First-principles data

* H2* → 2H* step on Ru(10-15) precovered with 2,3-dimethylbutadiene (dmbd) at 1.8 per nm², 1.69 nm² cell, dmbd: 2,3-dimethylbutadiene: rev-vdW-DF2 (remark: this method missed its lab check on clean surfaces' barriers; no saddle was found on the path; the clean surface's cell may differ in width) E_top − E_top(clean surface) for the proposed reaction path, both vs. gas phase -0.04 eV
* amorphous Ga-Zn mixed oxide with a molar Ga-to-Zn ratio of 1:2, Zn atom (bonded to 4 O; 3.88 Å from the defect) at interstitial H (charge -1; as H on metal; nearest metals Zn at 1.6 Å, Zn at 1.7 Å, Ga at 2.5 Å, Zn at 2.9 Å and Zn at 2.9 Å): LAK on r²SCAN geometries (remark: such values missed their lab check; a learned potential made the glass; usually not the lowest form at this charge; includes a lasting rearrangement of the glass) ⁶⁷Zn quadrupolar coupling constant C_Q -21.2 MHz
* reaction AlCpI2* → AlI2* + (Cp)* on Al/Ir-terminated IrAl(110): harmonic transition-state theory on rev-vdW-DF2 (remark: this method missed its lab check on barriers; an adsorbate's ring lies on the surface, and has nearly left its metal; further bonds break past the saddle) log10 kf(200 °C) in s⁻¹ 5.8, log10 kf(300 °C) in s⁻¹ 7.2, log10 kf(400 °C) in s⁻¹ 8.1
* Ge(111) with one H on every top Ge atom after H→F exchange of 4.8 per nm², 1.25 nm^2 surface supercell: r²SCAN+rVV10 (remark: from a provisional projection) mean F-Ge ICOHP for added F bonded to 1 Ge -6.85 eV, ICOBI-derived mean bond order of F–Ge bonds formed by added F having 1 Ge in the first coordination shell 0.67
* bare AlN(10-10), surface Al atom (bonded to 3 N, and to I of the adsorbate; level with the adsorbate-free surface's top heavy atom) beside reacted SiH2I2 (split into H2ISi (on Al and N) and I (on Al)), coverage 1.08 per nm²: r²SCAN ΔSCF on r²SCAN+rVV10 geometries (remark: its lab check passed, but had no case like this; other products may be lower) Al 2p3/2 CLS relative to the substrate component 1.19 eV, initial-state contribution to the Al 2p3/2 core-level shift relative to the substrate peak 1.25 eV, final-state relaxation term in BE(Al 2p3/2) − BE(substrate Al 2p3/2) -0.06 eV
* aqueous [Ca(SO4)(H2O)7] complex, square antiprismatic, singlet, ligand bound by 1 sulfuryl O; ligand, in any protonation state: sulfate: B3LYP-D4/C-PCM with no outer waters bond distance between Ca and the ligand's sulfuryl O 2.436 angstrom, shortest calcium–water bond length 2.449 angstrom, longest Ca–OH2 bond length 2.529 angstrom
* hydroxylated α-cristobalite SiO2(101) (single silanols, 4.9 OH/nm²), band of the bend of OH bonded to In (mixed with the torsion of OH bonded to Si; Si-O stretch of OH bonded to In and Si; 2 modes per cell) at the reacting site before the step In-O-H* + HfCl4 → In-O-HfCl3* + HCl (earlier: InMe3 binds at O-H and loses Me as CH4, then H2O replaces the grafted group's Me with OH, releasing CH4 (twice)), supercell cross-section 1.6 nm²: rev-vdW-DF2 (remark: not checked against measurements) out-of-plane IR intensity per cell 14 km/mol
* reaction Ir(Me-amd)(CO)2* → Ir(CO)2* + Me-amd* on Ir(111) precovered with 11.2 Al per nm², 1.61 nm² cell, Me-amd: N,N'-dimethylacetamidinate: r²SCAN+rVV10//rev-vdW-DF2 (remark: the same calculation in rev-vdW-DF2 missed its lab check on clean surfaces' barriers; the surface itself rearranges; the search may have missed a lower arrangement of the layer; it binds differently on the clean surface) change in apparent activation energy relative to the clean surface, both measured from the gas phase -0.79 eV